Calculations on α-ZnP2 (P43212) with r2SCAN + spin-orbit coupling yield an intrinsic carrier concentration at 900 K of 9.6e+15 cm^-3.

With HSE06 + spin-orbit coupling, we obtain for AgGa$_5$Se$_4$S$_4$ (P$\bar{4}$2m) an intrinsic carrier concentration at 900 K of 6.1e+15 cm^-3.

With r2SCAN + spin-orbit coupling, we obtain for YbZnPb (P6$_3$mc) (remark: The undoped crystal's own electrons and holes change the coefficient by 10 μV/K or more up to 10²¹ per cm³ at 300 K, up to 10²¹ at 600 K and up to 10²¹ at 900 K, and the second set's often at heavier doping and lower temperature too. Those values, of which some even have their sign reversed, hang on the overlap, and on giving electrons and holes the same relaxation time. r2SCAN can close a real gap) an intrinsic carrier concentration at 300 K of 1.1e+21 cm^-3, an intrinsic carrier concentration at 600 K of 1.7e+21 cm^-3 and an intrinsic carrier concentration at 900 K of 2.3e+21 cm^-3.

Calculations on Tl$_6$TeO$_{12}$ (R$\bar{3}$) with HSE06 + spin-orbit coupling yield an intrinsic carrier concentration at 600 K of 3.3e+16 cm^-3 and an intrinsic carrier concentration at 900 K of 8.6e+17 cm^-3.

With r2SCAN + spin-orbit coupling, we obtain for FePS (P2$_1$/c) (remark: The undoped crystal's own electrons and holes change the coefficient by 10 μV/K or more up to 10¹⁹ per cm³ at 600 K and up to 10²⁰ at 900 K, and the second set's often at heavier doping and lower temperature too. Those values, of which some even have their sign reversed, hang on the gap, and on giving electrons and holes the same relaxation time. r2SCAN usually makes a gap too narrow) an intrinsic carrier concentration at 600 K of 8.6e+17 cm^-3 and an intrinsic carrier concentration at 900 K of 1.5e+19 cm^-3.

With HSE06 + spin-orbit coupling, we obtain for beryllium diphosphide (P2$_1$/c) an intrinsic carrier concentration at 900 K of 2.6e+15 cm^-3.

Calculations on hexagonal GST with r2SCAN + spin-orbit coupling (remark: The undoped crystal's own electrons and holes change the coefficient by 10 μV/K or more up to 10¹⁸ per cm³ at 300 K, up to 10¹⁹ at 600 K and up to 10²⁰ at 900 K, and the second set's often at heavier doping and lower temperature too. Those values hang on the gap, and on giving electrons and holes the same relaxation time. r2SCAN usually makes a gap too narrow. HSE06 gives these bands a gap of 0.25 eV) yield an intrinsic carrier concentration at 300 K of 3.3e+17 cm^-3, an intrinsic carrier concentration at 600 K of 4.6e+18 cm^-3 and an intrinsic carrier concentration at 900 K of 2.1e+19 cm^-3.

Calculations on CaMg$_5$Bi$_4$ (P$\bar{3}$m1) with r2SCAN + spin-orbit coupling (remark: The undoped crystal's own electrons and holes change the coefficient by 10 μV/K or more up to 10¹⁹ per cm³ at 300 K, up to 10²⁰ at 600 K and up to 10²⁰ at 900 K, and the second set's often at heavier doping and lower temperature too. Those values, of which some even have their sign reversed, hang on the gap, and on giving electrons and holes the same relaxation time. r2SCAN usually makes a gap too narrow. HSE06 gives these bands no gap) yield an intrinsic carrier concentration at 300 K of 5.3e+18 cm^-3, an intrinsic carrier concentration at 600 K of 2.3e+19 cm^-3 and an intrinsic carrier concentration at 900 K of 5.1e+19 cm^-3.

With r2SCAN + spin-orbit coupling, we obtain for ScNbS4 (C2/m) (remark: The undoped crystal's own electrons and holes change the coefficient by 10 μV/K or more up to 10²⁰ per cm³ at 300 K, up to 10²⁰ at 600 K and up to 10²⁰ at 900 K, and the second set's often at heavier doping and lower temperature too. Those values, of which some even have their sign reversed, hang on the gap, and on giving electrons and holes the same relaxation time. r2SCAN usually makes a gap too narrow. HSE06 gives these bands a gap of 0.32 eV) an intrinsic carrier concentration at 300 K of 2e+19 cm^-3, an intrinsic carrier concentration at 600 K of 7.1e+19 cm^-3 and an intrinsic carrier concentration at 900 K of 1.5e+20 cm^-3.

With r2SCAN + spin-orbit coupling, we obtain for C$_{20}$H$_{12}$FeN$_8$Pd (P$\bar{1}$) an intrinsic carrier concentration at 900 K of 5.4e+16 cm^-3.

Calculations on Y$_2$ScIn$_3$Se$_6$ (C2/m) with r2SCAN + spin-orbit coupling (remark: The undoped crystal's own electrons and holes change the coefficient by 10 μV/K or more up to 10¹⁸ per cm³ at 900 K, and the second set's often at heavier doping and lower temperature too. Those values hang on the gap, and on giving electrons and holes the same relaxation time. r2SCAN usually makes a gap too narrow. HSE06 gives these bands a gap of 0.95 eV) yield an intrinsic carrier concentration at 600 K of 1.2e+17 cm^-3 and an intrinsic carrier concentration at 900 K of 1.9e+18 cm^-3.

Calculations on HoSe$_2$ (P4/nmm) with r2SCAN + spin-orbit coupling (remark: The undoped crystal's own electrons and holes change the coefficient by 10 μV/K or more up to 10²⁰ per cm³ at 300 K, up to 10²¹ at 600 K and up to 10²¹ at 900 K, and the second set's often at heavier doping and lower temperature too. Those values hang on the overlap, and on giving electrons and holes the same relaxation time. r2SCAN can close a real gap) yield an intrinsic carrier concentration at 300 K of 3.8e+21 cm^-3, an intrinsic carrier concentration at 600 K of 3.8e+21 cm^-3 and an intrinsic carrier concentration at 900 K of 3.8e+21 cm^-3.

With HSE06 + spin-orbit coupling, we obtain for thallium bismuth sulfide (R$\bar{3}$m) an intrinsic carrier concentration at 300 K of 6.6e+15 cm^-3, an intrinsic carrier concentration at 600 K of 3.3e+17 cm^-3 and an intrinsic carrier concentration at 900 K of 2.1e+18 cm^-3.

With r2SCAN + spin-orbit coupling, we obtain for Nb2Co2InSb (I-42d) (remark: The undoped crystal's own electrons and holes change the coefficient by 10 μV/K or more up to 10¹⁹ per cm³ at 900 K, and the second set's often at heavier doping and lower temperature too. Those values hang on the gap, and on giving electrons and holes the same relaxation time. HSE06 gives these bands a gap of 0.89 eV) an intrinsic carrier concentration at 600 K of 6.7e+16 cm^-3 and an intrinsic carrier concentration at 900 K of 2.1e+18 cm^-3.

Calculations on pyrite-type PdN2 (Pa-3) with r2SCAN + spin-orbit coupling (remark: The undoped crystal's own electrons and holes change the coefficient by 10 μV/K or more up to 10²⁰ per cm³ at 300 K, up to 10²¹ at 600 K and up to 10²¹ at 900 K, and the second set's often at heavier doping and lower temperature too. Those values hang on the gap, and on giving electrons and holes the same relaxation time. r2SCAN usually makes a gap too narrow. HSE06 gives these bands a gap of 0.16 eV) yield an intrinsic carrier concentration at 300 K of 4.4e+19 cm^-3, an intrinsic carrier concentration at 600 K of 1.9e+20 cm^-3 and an intrinsic carrier concentration at 900 K of 4.5e+20 cm^-3.

Calculations on Li2NiO3 (C2/m) with r2SCAN+U + spin-orbit coupling yield an intrinsic carrier concentration at 900 K of 4.2e+16 cm^-3.